DFT results

Within r²SCAN, Sc5Pt6Al [Immm] is found to have a Bader partial charge averaged over Sc sites of 1.68 e, a Bader partial charge averaged over Pt sites of -1.71 e and a Bader partial charge averaged over Al sites of 1.82 e.
Pd5Pt6In [Immm] was studied in r²SCAN, where its Bader partial charge averaged over Pd sites equals 0.08 e, its Bader partial charge averaged over Pt sites equals -0.25 e and its Bader partial charge averaged over In sites equals 1.09 e.
Within r2SCAN+rVV10, Ba6NiPt2 [C2/m, #12] is found to have a Bader partial charge averaged over Ba sites of 0.83 e, a Bader partial charge averaged over Ni sites of -1.48 e and a Bader partial charge averaged over Pt sites of -1.75 e.
Na2LiCuO2 [P42/mnm, #136] was studied in r²SCAN, where its Bader partial charge averaged over Na sites equals 0.84 e, its Bader partial charge averaged over Li sites equals 0.88 e, its Bader partial charge averaged over Cu sites equals 0.33 e and its Bader partial charge averaged over O sites equals -1.45 e.
Within r²SCAN, EuGe3 [P63/mmc, #194] is found to have a Bader partial charge averaged over Eu sites of 1.33 e and a Bader partial charge averaged over Ge sites of -0.44 e.
Within r²SCAN, CaLa2Pt2 [P4/mbm] is found to have a Bader partial charge averaged over La sites of 1.36 e and a Bader partial charge averaged over Pt sites of -1.84 e.
Sc6CoSn2 [P-62m, #189] was studied in r²SCAN, where its Bader partial charge averaged over Sc sites equals 1.29 e, its Bader partial charge averaged over Co sites equals -3.30 e and its Bader partial charge averaged over Sn sites equals -2.23 e.
Within r²SCAN, Ag2PbInF8 [P-1, #2] is found to have a Bader partial charge averaged over Ag sites of 1.07 e, a Bader partial charge averaged over Pb sites of 1.64 e, a Bader partial charge averaged over In sites of 2.19 e and a Bader partial charge averaged over F sites of -0.75 e.
HfNiCu [Cmmm, #65] was studied in r²SCAN, where its Bader partial charge averaged over Hf sites equals 1.52 e, its Bader partial charge averaged over Ni sites equals -0.83 e and its Bader partial charge averaged over Cu sites equals -0.69 e.
Ba2CaNi3F12 [R-3m] was studied in r2SCAN+U, where its Bader partial charge averaged over Ba sites equals 1.74 e, its Bader partial charge averaged over Ca sites equals 1.74 e, its Bader partial charge averaged over Ni sites equals 1.48 e and its Bader partial charge averaged over F sites equals -0.81 e.
Within r²SCAN, RbBe2F5 [C2] is found to have a Bader partial charge averaged over Rb sites of 0.93 e, a Bader partial charge averaged over Be sites of 1.78 e and a Bader partial charge averaged over F sites of -0.90 e.
MgNb4VO12 [P1] was studied in r2SCAN+U, where its Bader partial charge averaged over Mg sites equals 1.76 e, its Bader partial charge averaged over Nb sites equals 2.86 e, its Bader partial charge averaged over V sites equals 1.64 e and its Bader partial charge averaged over O sites equals -1.24 e.